DFT results

formula  symmetry  theory  conduction-band effective mass [m_e]
monoclinic Pb2BiFeO6  C2/m  r²SCAN+U  0.69
tetragonal Sb2O2BrCl  P4mm  r²SCAN+rVV10  0.37